one added water molecule (whole or as two hydroxyls) in amorphous InGaZnO4 of low density (5.53 g/cm³), at a site beside a void where it rests at charge 0 as two hydroxyls, with O bonded to Zn at 1.92 Å, In at 2.13 Å, and O bonded to Zn at 1.89 Å, Zn at 1.93 Å by HISS (remark: a learned potential made the glass; not checked against measurements, and a related check on crystals missed; one site in one model) → E(2 OH) − E(intact molecule) -0.28 eV